GGA-PBEsol gives orthorhombic Sc2BiTe (Pbcm, No. 57) a rigidity modulus of 38 GPa and a Young's modulus of 95 GPa.